crystal; system; theory; remark; isotropic ⁷³Ge hyperfine coupling a [MHz]; axial ⁷³Ge hyperfine coupling b (A∥ = a + 2b) [MHz]
tetragonal germanium(IV) oxide; Tc replacing Ge, charge +1, spin 1, about C2h symmetry, nucleus: Ge with 6 O at 1.85 to 1.91 Å, 3.48 Å from the atom with the most spin, mean of 4 alike; HSE06 hybrid DFT; "the ground state is unsure; the isotropic part lacks core polarization"; -1.97; -0.20
diamond-cubic germanium; Co at a substitutional site, at the measured lattice, charge -1, spin 1, about C3v symmetry, nucleus: Ge with 1 Co at 2.39 Å and 3 Ge at 2.44 to 2.46 Å, 2.39 Å from the atom with the most spin; PBEsol on HSE06 geometries; "a mean over unlike nuclei or directions; sensitive to the k-mesh; rough, as it's sensitive to the k-mesh; the isotropic part lacks core polarization"; 3.13; 0.94